Task: estimate the mBEEF result for SrRuPb2O6 (space group P2_1/c, No. 14).
Answer: average DOS within approximately ±0.4 eV of the Fermi level 0.213 states/eV per atom, spin polarisation near the Fermi level 66.28 % and largest on-site spin moment 1.604 Bohr magnetons

Task: estimate the r2SCAN+SOC result for a Sn_{Ru}^{0} center in Ti3Ru2Sn3 (space group P-62m, No. 189) (supercell size: 24 atoms).
Answer: average DOS within approximately ±0.4 eV of the Fermi level 0.600 states/eV per atom